Task: estimate the HSE06 result for Cl_O in amorphous In-Ga-Zn-O (In:Ga:Zn = 2:3:1) (local environment of the original O: Ga–O 1.88 and 2.02 Å, Zn–O 2.12 Å, In–O 2.22 Å) (remark: a learned potential made the glass; not checked against measurements; one site in one model; includes a lasting rearrangement of the glass).
Answer: Fermi level, counted upwards from the conduction band minimum, at which the ion takes two electrons and parts into a neutral O vacancy and a distant ion (charge +1) 0.51 eV

Q: What does r2SCAN ΔSCF on r2SCAN+rVV10 geometries give for an Al atom (bonded to 3 Cl, and to 2 N of the surface) of intact adsorbed AlCl3 on AlN(10-10) slab with each top Al terminated by a single NH2 and each top N by a single H (adsorption density 1.08 nm⁻²) (remark: its lab check passed, but had no case like this)?
A: The core-level Al 2p3/2 binding-energy shift (relative to the substrate's own line) is 1.00 eV, the initial-state part of the Al 2p3/2 shift (relative to the substrate's own line) is 0.61 eV and the final-state (screening) part of the Al 2p3/2 shift (relative to the substrate's own line) is 0.39 eV.

Task: estimate the r2SCAN+rVV10 result for a free-standing (-101) slab of monoclinic (P21/c) Hf0.5Zr0.5O2 with 8 cation layers (Hf/Zr alternating plane by plane, after adsorption of 1 NH3 per side per 35 Å² cell) (remark: not checked against measurements; sensitive to the arrangement of H; the k-mesh can miss a band edge).
Answer: electron affinity (from the bulk band edge, mean of both faces) 1.35 eV

Task: estimate the rev-vdW-DF2 result for the reaction CCHCHCHO* + O* → CCHCHCO* + OH* on Pt(111) (remark: not checked against measurements).
Answer: reaction energy (each species adsorbed separately) -0.43 eV

Task: estimate the DD-PBE0 on HSE06 geometries result for a nearest-neighbor Ti_Zr–O_i pair in monoclinic zirconium oxide (#14) (charge +1, spin 1/2, about C1 symmetry, nucleus: O with 2 Zr at 2.06 to 2.08 Å and 1 Ti at 2.10 Å, 3.2 Å from the atom with the most spin) (remark: the sign means little, as η is near 1).
Answer: quadrupole coupling eQVzz/h of ¹⁷O -1.70 MHz

Task: estimate the ωB97M-V/SMD//B3LYP-D4 with 12 explicit outer waters plus a DLPNO-CCSD(T) correction found without them result for the solution equilibrium [Co(H2O)6]^3+ + C5H7O2^- <=> [Co(C5H7O2)(H2O)4]^2+ + 2 H2O with water as the solvent (ligand, in any protonation state: acetylacetonate) (remark: the same calculation in ωB97M-V/SMD missed its lab check; the method's mean absolute error on like measurements is 2.3 log units).
Answer: log10 of the binding constant at 25 °C 20.8

Task: estimate the r2SCAN+rVV10 result for Si on Sb's site in BiSbTe3 (P2/m) (an ordered alloy).
Answer: Bader charge of the Si atom (defect charge +1) 0.74 e and Bader charge of the Si atom (defect charge -1) 0.44 e

Task: estimate the HSE06 (partly with r2SCAN force constants) + T-matrix and Boltzmann transport result for the F_i defect in monoclinic hafnium dioxide (#14) (-1 charge state, 1 × 10²⁰ defects per cm³, at 300 K within the relaxation time approximation, excluding scattering by free carriers) (remark: the same calculation in r2SCAN missed its lab check on dopants that give free carriers; the defect's scattering is probably a little low; the host's anharmonic force constants fit less well than usual).
Answer: phonon frequency (below which 50% of the heat is carried) 2.2 THz and phonon mean free path (below which 50% of the heat is carried) 34 nm

Task: estimate the binary-encounter-Bethe (BEB) theory on G0W0 levels//ωB97X-D3(BJ) result for gaseous InH(NH3) (name: amminehydridoindium) (remark: not checked against measurements).
Answer: electron-impact ionization rate coefficient (Maxwellian electrons, kT = 2 eV) 1.3e-15 m³/s, electron-impact ionization rate coefficient (Maxwellian electrons, kT = 3 eV) 5.9e-15 m³/s, electron-impact ionization rate coefficient (Maxwellian electrons, kT = 5 eV) 2.4e-14 m³/s and electron-impact ionization rate coefficient (Maxwellian electrons, kT = 10 eV) 8.5e-14 m³/s

Task: estimate the harmonic transition-state theory on RPBE//rev-vdW-DF2 result for the reaction Si3H8* → SiH3SiH2SiH2* + H* on Ni/Si-terminated NiSi(111) precovered with 1.9 (Cp) per nm² (1.54 nm² cell) (remark: getting through the layer probably has a higher barrier).
Answer: log10 of the backward rate constant in s⁻¹ (300 °C, per site at unit coverages) -0.1 and log10 of the reaction probability per collision from the gas (300 °C, if the layer doesn't block it) -10.2

Q: What does r2SCAN+rVV10 give for the reaction GaH* + F* + H2(g) → GaH2* + HF(g) at a top Ga atom (originally bonded to 5 F) on fivefold site on the (01-12) surface of GaF3 (in-plane supercell area: 2.01 nm2) (remark: not checked against measurements; a state may be metastable)?
A: The reaction energy of the ligand's uptake is 1.41 eV.

Q: What does r2SCAN+rVV10 give for a lone H atom on free-standing monolayer h-BN with one B vacancy whose 3 bordering atoms are exchanged for O (in its as-landed position)?
A: The distance from the sheet's mid-plane is 2.31 Å, the Bader charge of H is 0.01 e, the magnetic moment in the PAW sphere of H is 0.38 μB, the shortest distance from the guest H to the sheet's O is 2.75 Å, the largest displacement of an atom of the sheet is 0.02 Å and the net spin moment is 1 μB.

Task: estimate the HSE06 (partly with r2SCAN force constants) + T-matrix and Boltzmann transport result for Te on C's site in C (Fd-3m) (charge +1, 1 unpaired electron, no free-carrier scattering) (remark: the same calculation in r2SCAN missed its lab check on dopants that give free carriers; leaves out scattering by the defect's spin or reorientation; from a small supercell, whose images affect the defect strongly).
Answer: threshold defect concentration (lowering the lattice thermal conductivity at 300 K by 10%) 5.8e+17 cm⁻³ and threshold defect concentration (lowering the lattice thermal conductivity at 300 K by 50%) 9.1e+18 cm⁻³

Task: estimate the DLPNO-CCSD(T)/CBS//B3LYP-D4 plus ωB97M-V/SMD solvation result for the aqueous cleavage of the Si-Si bond of SiH2-SiH2 in the ring SiH2(SiH2)4 (a cluster model of amorphous silicon) by OH⁻ (3 further explicit waters, etchant at 1 mol/L, associative path) (remark: this method missed its lab check; the change with temperature is unreliable).
Answer: log10 of the Eyring rate per bond in s⁻¹ (80 °C, 1 mol/L of etchant) 2.8

Q: What does r2SCAN ΔSCF on r2SCAN+rVV10 geometries give for an F atom (bonded to C of the surface) of reacted ClF3 (split into ClF (with no bond to the surface), CH3F (with CH3 from the slab, with no bond to the surface) and F (on Si)) on CH3/Si(111) (1 ML, atop) (adsorption density 0.87 nm⁻²) (remark: not checked against measurements; other products may be lower; less sure, as electrons probably drifted into a level that the hole pulls down)?
A: The core-level F 1s binding-energy shift (relative to F bonded to Cl in gaseous ClF3, a mean over 3 such atoms) is -1.70 eV and the final-state (screening) part of the F 1s shift (relative to F bonded to Cl in gaseous ClF3, a mean over 3 such atoms) is -0.41 eV.

Q: What does r2SCAN give for an O atom (bonded to 4 Zn; 3.15 Å from the defect) at interstitial H (charge +1; as a hydroxyl; nearest metals Zn at 2.3 Å, Zn at 2.5 Å, Zn at 2.5 Å, Zn at 2.6 Å and Zn at 2.7 Å) in amorphous Ga-Zn oxide (Ga:Zn = 1:5) (remark: not checked against measurements; a learned potential made the glass; without the cell's charged background, about 0.2 eV higher per unit of positive charge; with the core hole its sign may differ)?
A: The initial-state O 1s binding-energy shift (relative to its element's mean in the defect-free film) is 0.01 eV and the initial-state O 1s binding-energy shift (relative to the same atom without the defect) is 0.12 eV.

Q: What does RPBE give for diffusion of Ga along the coincidence interface between Rh(111) and Ti-terminated TiN(111) (near-coincidence 16:13 cell, rotated through 13.9°, TiN layer under -0.4% and -0.4% in-plane strain) (remark: the same calculation in r2SCAN missed its lab check; an idealized interface)?
A: The energy of the substitutional Ga above the most stable state of Ga there is 0.00 eV.

Q: What does rev-vdW-DF2//r2SCAN+rVV10 give for the ligand transfer F* + SiHCl(CH3)2 → Cl* + SiHF(CH3)2, which hands Cl to a top Ca atom (originally bonded to 7 F) on CaF2 (111) (in-plane supercell area: 1.52 nm2) (remark: r2SCAN+rVV10 missed its lab check on barriers; a barrierless path may exist; a lower path may exist)?
A: The activation barrier (from the adsorbed state) is 0.63 eV, the transition-state energy (relative to the separated reactants) is 0.30 eV, the reverse barrier (from the adsorbed products) is 1.12 eV and the overall barrier (largest rise from any state to a later one, desorption included) is 0.63 eV.

Task: estimate the B2GP-PLYP-D3(BJ)//ωB97X-D3(BJ) result for gaseous Cr(C2Me2)(CO)4 (name: (2-butyne)tetracarbonylchromium) (remark: not checked against measurements; spin-contaminated).
Answer: vertical electron affinity 0.23 eV, adiabatic electron affinity 0.84 eV and anion vertical detachment energy 1.27 eV

Task: estimate the r2SCAN ΔSCF on r2SCAN+rVV10 geometries result for a P atom (bonded to 3 Cl, and to Ru of the surface) of intact adsorbed PCl3 on O(2×2)/Ru(0001) surface with hcp-site O at 1/4 ML coverage (adsorption density 0.99 nm⁻²) (remark: its lab check passed, but had no case like this; at best metastable, as a reacted form is lower).
Answer: core-level P 2p3/2 binding energy (from the Fermi level, calibrated to one measured line) 132.13 eV

Q: What does r2SCAN+rVV10 give for Ca-substituted Zn0.67Mg0.33O in the zinc blende structure, with a Ca cation site fraction of 4.17% (relaxed lattice parameters and positions (zero stress), one Zn30Mg16Ca2O48 SQS, no configurational averaging)?
A: The effective coordination number of O is 3.9 and the mean bond length of O is 1.973 Å.

Task: estimate the transition-state theory on RPBE with r2SCAN+rVV10's prefactor result for a single Cl adatom on Ag(100) (remark: the same calculation in r2SCAN+rVV10 missed its lab check on barriers; only a scale, as the barrier is under 3 kT).
Answer: rate per path of hopping in the easiest direction (25 °C) 1.6e+11 s⁻¹, rate per path of hopping in the easiest direction (100 °C) 2.3e+11 s⁻¹, rate per path of hopping in the easiest direction (250 °C) 3.7e+11 s⁻¹ and rate per path of hopping in the easiest direction (400 °C) 4.8e+11 s⁻¹

Q: What does optB88-vdW//rev-vdW-DF2 give for the reaction Al(CH3)2* + Ti(CH3)Cl3* → Al(CH3)2Cl* + Ti(CH3)Cl2* on the Al-terminated Al3Ti(110) surface (remark: the same calculation in rev-vdW-DF2 missed its lab check; further bonds break past the saddle; the top lies below the separated reactants or products)?
A: The activation barrier from the separately adsorbed reactants is 0.44 eV.

Task: estimate the RPBE result for a single W adatom on Rh(111) under 1.5% of biaxial tension (remark: not checked against measurements).
Answer: hopping diffusion barrier in the easiest direction 0.436 eV

Q: What does DLPNO-CCSD(T)/CBS//B3LYP-D4 plus ωB97M-V/SMD solvation give for the reaction of HF2⁻ with SiF3-C2H5 in water that breaks the Si-C bond (cluster model of an as-made or post-plasma low-k film) (1 M etchant, 3 more waters treated explicitly, associative channel) (remark: this method missed its lab check; the change with temperature is unreliable)?
A: The log10 of the Eyring rate per bond in s⁻¹ (80 °C, 1 mol/L of etchant) is -7.1.

Q: What does r2SCAN give for grain boundary diffusion of F along the Σ5 (310)[001] symmetric tilt grain boundary in fcc Cu (remark: this method missed its lab check)?
A: The migration barrier of the pair of substitutional F and a vacancy on Cu sites (along [001]) is 0.62 eV, the migration barrier of the pair of substitutional F and a vacancy on Cu sites (along [1-30]) is 0.89 eV, the migration barrier of the interstitial F (along [001]) is 0.35 eV and the migration barrier of the interstitial F (along [1-30]) is 0.83 eV.

Task: estimate the PBEsol on HSE06 geometries result for Al on Si's site next to F on O's site in HfSiO4 (I41/amd) (charge -1, spin 1/2, about Cs symmetry, nucleus: Si with 4 O at 1.60 to 1.63 Å, 3.6 Å from the atom with the most spin) (remark: this charge is never the stable one; the isotropic part lacks core polarization).
Answer: isotropic ²⁹Si hyperfine coupling a -1.42 MHz and axial ²⁹Si hyperfine coupling b (A∥ = a + 2b) -1.48 MHz

Task: estimate the PBEsol on rescaled r2SCAN geometries result for an excess chlorine atom in a-W4N (one model cell, bottleneck saddle of the easiest infinite path, saddle neighbours W 2.25/2.28/2.40/2.47 Å, ZPE not included) (remark: not checked against measurements; a most stable site has a host atom moved to another place, and a lower one may have been missed; for H in metallic glasses such barriers are mostly above the measured ones; a learned potential made the glass).
Answer: activation energy of diffusion 3.41 eV

Q: What does HSE06 ΔSCF give for an In atom (bonded to 3 O at 2.11 to 2.25 Å and 1 Ga at 2.64 Å; 3.3 Å from the defect's centre; 6.2 Å into the amorphous InGaZnO4 from the other interface) at an O vacancy with added 2 H (charge +2; 5.1 Å into the amorphous InGaZnO4 from the interface) in a stack of non-crystalline HfO2 layer over a non-crystalline InGaZnO4 underlayer (remark: atoms' shifts narrowly missed their lab check; one small model of the interface; includes a wider rearrangement of the stack; the passivant doesn't stay bonded at the defect)?
A: The core-level In 3d binding-energy shift (relative to the mean line inside the amorphous InGaZnO4 without the defect) is 0.52 eV.

Q: What does DD-PBE0 on HSE06 geometries give for a nearest-neighbor Si_Al–v_O pair in θ-aluminium oxide (#12) (charge 0, spin 1/2, on the Al site with 4 O at a mean 1.77 Å and the O site with 3 Al at a mean 1.79 Å, about C1 symmetry, nucleus: Al with 5 O at 1.87 to 2.04 Å, with the most spin)?
A: The quadrupole coupling eQVzz/h of ²⁷Al is 3.59 MHz and the net spin on the atom (in its Voronoi cell) is 0.293 electrons.

Task: estimate the r2SCAN+rVV10 result for the reaction C2H5* + H* → C2H6(g) (recombinative desorption) at two top atoms that face each other across a trough (Al-C2H5 and Sb-H) on otherwise bare AlSb(110) (1.61 nm² simulation cell).
Answer: zero-point correction to the activation barrier -0.06 eV and zero-point correction to the reaction energy (to the separated products) 0.10 eV

Task: estimate the RPBE//r2SCAN+rVV10 result for the reaction Fe(CH3)2* + F* + Al(CH3)3(g) → Fe(CH3)3* + AlF(CH3)2(g) at a top Fe atom (originally bonded to 5 F) on fivefold site on the (01-12) surface of FeF3 (in-plane supercell area: 1.33 nm2) (remark: not checked against measurements; a state may be metastable; its electronic state is in doubt).
Answer: reaction energy of the ligand's uptake -1.63 eV